[r2SCAN] CaGeO3 (space group P21/c): shear modulus = 34 GPa, Young modulus = 90 GPa; vs experimental value: CaGeO3 (perovskite, Pnma): shear modulus = 109 GPa (isotropic aggregate value)
[r2SCAN] quaternary Heusler VFeCoSi: shear modulus = 113 GPa, Young modulus = 293 GPa
[r2SCAN+rVV10] ordered CuAlTe0.5Se1.5 (space group C2, no. 5): shear modulus = 30 GPa, Young modulus = 79 GPa
[r2SCAN] Zr3TaC4 (space group Pm-3m, no. 221): shear modulus = 197 GPa, Young modulus = 471 GPa
[r2SCAN+rVV10] CsCl-type LaIn (space group Pm-3m): shear modulus = 23 GPa, Young modulus = 60 GPa
[r2SCAN] BaSiO3 (space group P21/c): shear modulus = 35 GPa, Young modulus = 90 GPa
[r2SCAN+rVV10] Hf2B3 (space group R-3m, no. 166): shear modulus = 168 GPa, Young modulus = 402 GPa
[r2SCAN] CaRh6SiSb3 (space group P-6m2, no. 187): shear modulus = 72 GPa, Young modulus = 189 GPa